Computed values

r²SCAN run on GaIrBe4 (space group F-43m) finished: heat of formation = -0.45 eV per atom
PET-OMat-S (machine-learned potential) run on MgZrRuCu (space group P4mm) finished: heat of formation = -0.24 eV per atom
DFT-LDA run on Ir4S3OCl4 (space group P3m1) finished: heat of formation = -0.53 eV per atom
r²SCAN run on Cd3Zn2Se4Te (space group Imm2) finished: heat of formation = -0.73 eV per atom
PET-MAD-S 1.6 (machine-learned potential) run on MgHg4S4Te (space group Imm2) finished: heat of formation = -0.49 eV per atom
AM05 run on NiRh2Ti (space group P4/mmm) finished: heat of formation = -0.58 eV per atom
SCAN+rVV10 run on PdCa2Ge (space group Amm2) (remark: doubtful: it includes the strain energy of another functional's geometry) finished: heat of formation = -0.74 eV per atom
RPA@r2SCAN run on Ba2AuAs (space group R-3m) finished: heat of formation = -1.05 eV per atom
optB88-vdW run on BiNiLa (space group P6_3/mmc) finished: heat of formation = -0.51 eV per atom
GGA-PBEsol run on Ru3Mn3Nb2TaTi3 (space group Cmm2) finished: heat of formation = -0.44 eV per atom
r²SCAN run on Mn3CrTa2 (space group R-3m) (remark: doubtful) finished: heat of formation = -0.07 eV per atom
r²SCAN run on Al3NiCuIrZr3 (space group P-6) finished: heat of formation = -0.75 eV per atom